MACE-MPA-0 (machine-learned potential) predicts that cubic Hf₃Ir (space group Pm3̄n) has a volume of 19 Å³ per atom.